{"formula": "Mn2STe", "sg": "Pmc2_1", "xc": "r2SCAN", "maximum spin magnetic moment on a single atom [μ_B]": 4.490}
{"formula": "TlCrF6", "sg": "R-3", "xc": "SOGGA11-X", "maximum spin magnetic moment on a single atom [μ_B]": 2.862}
{"formula": "Al4Pt2V", "sg": "R-3m", "case": "+1% uniaxial strain along [1-100]", "xc": "PBEsol", "remark": "not the ground state; doubtful: the result may have an error that comes from the set-up or the analysis", "maximum spin magnetic moment on a single atom [μ_B]": 1.990}
{"formula": "In3O6V", "sg": "R3", "case": "spins alternating (10-11) planes", "xc": "mBEEF", "maximum spin magnetic moment on a single atom [μ_B]": 1.899}
{"formula": "MnNa2Se4Si", "sg": "P-4", "case": "+1% biaxial strain in the (100) plane", "xc": "PBEsol", "maximum spin magnetic moment on a single atom [μ_B]": 4.037, "ΔE vs. the undeformed cell [meV atom⁻¹]": 0.513, "average in-plane stress (tensile positive) [GPa]": 0.414}
{"formula": "F6KRb2Ru", "sg": "Fm-3m", "xc": "HSE03", "maximum spin magnetic moment on a single atom [μ_B]": 0.868}
{"formula": "Co3Ga6Ni2Rh", "sg": "I4/mmm", "case": "-3% biaxial strain in the (110) plane", "xc": "PBEsol", "maximum spin magnetic moment on a single atom [μ_B]": 0.000, "ΔE vs. the undeformed cell [meV atom⁻¹]": 1.864, "average in-plane stress (tensile positive) [GPa]": -0.052}
{"formula": "Nb2Se8VW", "sg": "Cmmm", "xc": "r2SCAN", "remark": "doubtful", "maximum spin magnetic moment on a single atom [μ_B]": 1.977}